We ran r²SCAN on InTe3 (space group P1) and found that its E_form is -0.26 eV atom⁻¹.